Within r2SCAN+rVV10 with HSE06 band edges, a film of cubic GeTe(110) on BaZnF₄(010) is found to have a valence band offset of GeTe with respect to BaZnF₄ of 4.70 eV and a conduction band offset of GeTe with respect to BaZnF₄ of -2.18 eV.
a film of AlInP₂(112) [zincblende (110)] on MgAl₂O₄(110) was studied in r2SCAN+rVV10 with HSE06 band edges, where its valence band offset of AlInP₂ with respect to MgAl₂O₄ equals 3.30 eV and its conduction band offset of AlInP₂ with respect to MgAl₂O₄ equals -1.78 eV.
Within r2SCAN+rVV10, a film of CuInTe₂(001) on InGaSb₂(001) [zincblende (100)], lattice match 3 (remark: not checked against measurements) is found to have a valence band offset of CuInTe₂ with respect to InGaSb₂ of 0.12 eV and a conduction band offset of CuInTe₂ with respect to InGaSb₂ of 0.55 eV.
Within r2SCAN+rVV10 with HSE06 band edges, a film of K₃OI(110) on RbIO₃(112̄0) is found to have a valence band offset of K₃OI with respect to RbIO₃ of 3.07 eV and a conduction band offset of K₃OI with respect to RbIO₃ of 1.83 eV.